DFT results

harmonic transition-state theory on RPBE//rev-vdW-DF2 gives ZrCl2* → ZrCl* + Cl* over the clean Al-terminated D023-ZrAl3(110) surface a log10(kf/s⁻¹) at 200 °C of 5.7, a log10(kf/s⁻¹) at 300 °C of 6.9, a log10(kf/s⁻¹) at 400 °C of 7.7 and a log10 kb (s⁻¹ per site, unit coverages) at 300 °C of 7.2. hybrid DFT (HSE06) predicts that As substituting for Si at the Σ3 (111)[1-10] symmetric tilt grain boundary in diamond-cubic Si (charge +1, one solute atom per 1.16 nm²) (remark: not checked against measurements; no finite-size charge correction) has an energy change on moving the solute from a substitutional site in bulk Si to the most stable segregation site of -0.01 eV. DFT (r2SCAN) gives an O atom (bonded to 4 In; 3.15 Å from the defect) at interstitial H (charge -1; as H on metal; nearest metals In at 1.7 Å, In at 3.1 Å, In at 3.1 Å, In at 3.2 Å and In at 3.5 Å) in amorphous In2O3 (a-In2O3) (remark: such values missed their lab check; a learned potential made the glass; usually not the lowest form at this charge; includes a lasting rearrangement of the glass) a C_Q (e²qQ/h) of ¹⁷O of -1.60 MHz and an electric field gradient asymmetry parameter of 0.61. rev-vdW-DF2 gives the band of the umbrella of CH3 bonded to Si (3 modes per cell) at the reacting site after the step O-H* + SiMe3(NMe2) → O-SiMe3* + HNMe2 on hydroxylated (0001) face of La2O3 in the hexagonal phase with an areal density of 10.0 OH per nm² (1.2 nm² cell) (remark: not checked against measurements; one of several forms of this termination; the product may have lower forms) an IR band intensity per simulation cell (electric field along the surface normal) of 16 km/mol. rev-vdW-DF2 gives an ordered monolayer of the thiol C8H18S (R-SH → RS* + ½ H2, R = octyl) on bare ZrN(100) (3.18 molecules per nm², 1 per cell) (remark: this kind of calculation missed its lab check; such changes were mostly too negative) a work function shift relative to the uncoated surface of 0.85 eV. r2SCAN+rVV10//rev-vdW-DF2 gives the reaction Ru(C2H5)Cp(CO)2* → Ru(C2H5)(CO)2* + (Cp)* on Ru(0001) precovered with 10.1 O per nm² (1.59 nm² cell) (remark: the same calculation in rev-vdW-DF2 missed its lab check on clean surfaces' barriers; a lower path may have been missed; DFT didn't follow the whole path) a barrier height from the adsorbed reactant to the transition state of 2.02 eV and a TS energy vs. gas-phase reactant of 0.23 eV. DFT (r2SCAN) predicts that an O atom (bonded to 3 Zn; 3.71 Å from the defect) at interstitial H (charge +1; as a hydroxyl; nearest metals Zn at 2.4 Å, Zn at 2.5 Å, Zn at 2.6 Å, Zn at 3.2 Å and Zn at 3.2 Å) in a-GaZnO (Ga:Zn = 1:2) (remark: such values missed their lab check; a learned potential made the glass) has a C_Q (e²qQ/h) of ¹⁷O of 3.67 MHz and an electric field gradient asymmetry parameter of 0.55. DFT (r2SCAN) gives B on Ga's site next to Mg on Ga's site in wurtzite GaN in P63mc (charge 0, C1 symmetry, local vibrational mode: the 6th highest of 9, mostly of atoms other than the defect's B, in a phonon gap) (remark: its lab check passed, but had no case like this) a mode frequency (harmonic) of 487 cm⁻¹ and a harmonic LVM frequency for ¹⁵N instead of ¹⁴N at one nitrogen located 1.53 Å from the defect boron of 479 cm⁻¹.